Simulation summary

Within PBEsol, tetragonal AsBiS₄ (space group I-4) is found to have a density of 4.724 g/cm³, a mean distance to the nearest neighbour of 2.300 Å, a lattice constant a of 6.393 Å, a lattice constant c of 7.089 Å and a mean distance from the Bi site to its 4 nearest neighbours of 2.813 Å.

trigonal BGaP₂ (space group P3m1) (-0.8% (11-20) biaxial strain) was studied in LDA, where its calculated band gap equals 0.00 eV.

Within r2SCAN, cubic AgIn₂Sc (space group Fm-3m) is found to have a longitudinal speed of sound in a polycrystal of 3.564 km/s, a transverse speed of sound in a polycrystal of 1.578 km/s and an elastic Debye temperature of 191.6 K.

Within PBEsol, rhombohedral PSi₃Ta₄ (space group R-3m) is found to have a density of states within about 0.2 eV of the Fermi level of 0.379 states/eV per atom.

monoclinic BiF₅Ni (space group C2/c) (parallel spin configuration) was studied in PBEsol, where its volume equals 15.0 Å³ per atom.

pyrochlore indium germanate was studied in revM06, where its calculated band gap equals 5.28 eV. In the lab, In2Ge2O7 (C2/m) shows a band gap of 4.43 eV.

YLa2O4Cl (space group P4/mmm) was studied in r2SCAN, where its formation energy equals -3.61 eV per atom.

NaMg2AlSeS3 (space group Cm) (+1% biaxial strain in the (010) plane) was studied in PET-OMat-S (machine-learned potential), where its volume equals 24.3 Å³ per atom.